DFT results

Q: What does r2SCAN with semicore states give for an O atom (bonded to 2 Ga and 1 Zn at 1.82 to 1.97 Å) in non-crystalline Ga-Zn oxide of metal composition Ga:Zn = 1:1 (quenched, defect-free, sample ID 6) (remark: such values missed their lab check; a learned potential made the glass)?
A: The ¹⁷O NMR quadrupolar coupling parameter C_Q is 4.54 MHz.

Task: estimate the r2SCAN meta-GGA result for an O atom (bonded to 1 In, 1 Ga and 2 Zn; 2.97 Å from the defect) at an O vacancy holding one H (charge +1; as H on metal; the missing O was bonded to 2 In and 2 Zn; nearest metals Zn at 2.0 Å, In at 2.1 Å, In at 2.4 Å, Zn at 2.5 Å and Zn at 3.5 Å) in amorphous In-Ga-Zn oxide (In:Ga:Zn = 2:1:3) (remark: such values missed their lab check; a learned potential made the glass; the sign means little, as η is near 1).
Answer: ¹⁷O NMR quadrupolar coupling parameter C_Q -2.65 MHz and EFG tensor asymmetry 0.91